- NiCuAl2 (P-6m2), cell parameters taken from AgCuAl2: rSCAN density of states within about 0.2 eV of the Fermi level 0.406 states/eV per atom
- YGaAlN3 (P3m1): PET-OMat-S (machine-learned potential) (remark: doubtful: the cell is unstable against strain in DFT) bulk modulus 136 GPa